rev-vdW-DF2 gives ZrTiSe2H2Br2 (R3m) (1:1 superlattice) a CBM effective mass of 1.43 m0.